First-principles data

DFT (r2SCAN) predicts that BiInO4 in P21/c has a volume of 13.4 Å³/atom.

r2SCAN+U predicts that V_Cr^0 in NaCrSi2O6 pyroxene has a change of the net moment by a vacancy of -6 μB.

hybrid DFT (HSE06) predicts that Bi3InTa4O16 in P1 has a calculated least direct gap of 4.26 eV.

hybrid DFT (HSE06) gives LiAg3O2 in Ibam an energy of formation of -0.54 eV/atom.

DFT (r2SCAN) predicts that MgIn2GeN4 in Pmn21 has a density of 5.85 g/cm³, an energy above competing phases of 13 meV/atom and a cohesive energy of 4.10 eV/atom.

DFT (r2SCAN) gives ScAuAl in P-62c a bulk modulus of 113 GPa.

RPBE gives SmNi2Sn2 in P4/nmm an adsorption energy of S by RPBE of -2.20 eV.

DFT (r2SCAN) gives CuMnTiS4 in Imma a shear modulus of 34 GPa and a Young's modulus of 91 GPa.

r2SCAN+rVV10 gives the (010) surface of Sr2YbNbO6 in P21/c a surface energy of 1.43 J/m2.

DFT (r2SCAN) gives BaZrO3 in P63/mmc a net moment of 0.00 μB/atom.

DFT (r2SCAN) predicts that Cd2BeO3 in Cmc21 has a volume of 12.1 Å³/atom.

learned potential, on a structure that it relaxed and DFT didn't predicts that the (100) surface plane of HfTa3C4 in Pm-3m (slab: large) has an adsorption energy of O by a learned potential, on a structure that it relaxed and DFT didn't of 0.005 eV.

r2SCAN+rVV10 predicts that Pd3Se4 in Fd-3m has a volume of 20.7 Å³/atom.

DFT (r2SCAN) predicts that FeCo2Al4 in I4/mmm has a net moment of 0.03 μB/atom.

DFT (r2SCAN) predicts that AgSbTe in Pnma has a net moment of 0.00 μB/atom.

band alignment in G0W0 (on r2SCAN's bands) predicts that the (100) surface plane of Sr3ZrO5 in I4/mcm (remark: a learned potential puts a cut that couldn't be used 0.11 J/m² lower; the crystal distorts in a learned potential) has an ionisation energy by G0W0 at the most stable face of 3.21 eV and an electron affinity by G0W0 at the most stable face of -1.50 eV.

G0W0 with spin-orbit coupling predicts that SrIn2Te2Se2 in Cccm has a calculated band gap of 2.46 eV.

DFT (r2SCAN) gives orthorhombic CaHfO3 a shear modulus of 101 GPa and a Young's modulus of 253 GPa.

DFT (r2SCAN) gives Fe6AlGe in P4/mmm an elongation of the equilibrium shape of 1, a flatness of the equilibrium shape of 1.05, a mean surface energy of the equilibrium shape of 2.10 J/m², a formation energy of a 5 nm particle of 0.073 eV per atom and a sphericity of the equilibrium shape of 0.96.

hybrid DFT (HSE06) predicts that Na2YSn(PO4)3 in Cc has a calculated least direct gap of 4.63 eV, a calculated band gap with spin-orbit coupling of 4.63 eV, a density of 3.40 g/cm³ and an energy above competing phases of 36 meV/atom.

DFT-LDA predicts that CdZnTe2 in I-42d (compare: elements) has a volume in LDA of 29.73 Å³ per atom and a formation energy in LDA of -0.376 eV per atom.

hybrid DFT (HSE06) gives Bi2GaO5 in C2/c an energy of formation of -1.22 eV/atom.

r2SCANh gives Ti12Sn3O28(CO4) in C2 a calculated band gap of 3.80 eV.

r2SCAN+rVV10 predicts that ZnIn2SnSb4 in I-4 has a density of 5.70 g/cm³, an energy above competing phases of 4 meV/atom and a cohesive energy of 2.84 eV/atom.